Simulation summary

SrCaCrNbO6 (Pc) by r2SCAN meta-GGA → E_f -3.07 eV per atom
TlNO₃-III by HSE06 hybrid DFT → theoretical E_g^dir 4.59 eV
O5 Sn2 Zn1 (Cmcm) by r2SCAN meta-GGA → E_f -1.73 eV per atom
PdV2Se6 (C2/m) by r2SCAN+rVV10 → calculated density 6.21 g/cm³, decomposition energy ΔE_d (compound minus competing phases) 51 meV/atom, atomisation energy per atom 4.02 eV per atom, DOS at the Fermi level 0.25 per eV per atom